[DFT (r2SCAN)] gallium phosphide in #216, Ga-site As in the core of the 90° Ga-core Shockley partial, Burgers vector 1/6⟨112⟩, line along ⟨110⟩, glide plane (111), core structure: glide set, with the double-period reconstruction, one defect per 15.4 Å of line: nearest-neighbor distance of As at the dislocation core, charge state +2 = 2.35 Å, q_Löwdin(As) at the dislocation core, defect charge q = +2 = 0.25 e, distance of the lowest-energy site from the dislocation core centre, charge state +2 = 3.0 Å, excess Voronoi cell volume in the defect-free core at its preferred segregation site (charge state +2) = 4.7 %
[DFT (r2SCAN)] germanium in #227, As substituting for Ge at the 90° Shockley partial, Burgers vector 1/6⟨112⟩, line along ⟨110⟩, glide plane (111), core structure: glide set, with the single-period reconstruction, one defect per 16.1 Å of line: d_min(As–X) in bulk, X = any neighboring atom, charge state +1 = 2.50 Å, Löwdin charge of As in the bulk, charge state +1 = 0.08 e
[DFT (r2SCAN)] indium phosphide in #216, P-site As at the 30° In-core Shockley partial, Burgers vector 1/6⟨112⟩, line along ⟨110⟩, glide plane (111), core structure: glide set, with its core atoms paired along the line, one defect per 16.7 Å of line: d_min(As–X) in bulk, X = any neighboring atom, charge state 0 = 2.62 Å, Löwdin charge of As in the bulk, charge state 0 = -0.26 e, bulk defect relaxation volume (q = 0) = 5.1 Å^3